LDA run on Bi2PbTeSe3 in P2/m, monoclinic (remark: doubtful: it includes the strain energy of another functional's geometry) finished: mixing energy relative to PbBi2Te4 and PbBi2Se4 in the R-3m structure = -9.655 meV atom⁻¹